Calculated properties

At the HSE06 hybrid DFT level, N2 as a molecular interstitial in an amorphous oxide with cation composition In:Zn = 2:1 (Fermi level at the conduction band minimum, against N2 gas) (remark: a learned potential made the glass; not checked against measurements; without dispersion) shows a standard deviation over sites beside voids of the formation energy (charge 0) of 0.39 eV.